At the binary-encounter-Bethe (BEB) theory on G0W0 levels//ωB97X-D3(BJ) level, gaseous Te(OH)(OMe) (name: hydroxo(methoxo)tellurium) (remark: not checked against measurements) shows a total ionisation cross section σ_ion for 70 eV electrons of 11.9 Å², a total ionisation cross section σ_ion for 100 eV electrons of 11.5 Å², a total ionisation cross section σ_ion for 200 eV electrons of 9.19 Å², a total ionisation cross section σ_ion for 500 eV electrons of 5.42 Å² and a total ionisation cross section σ_ion for 1000 eV electrons of 3.29 Å².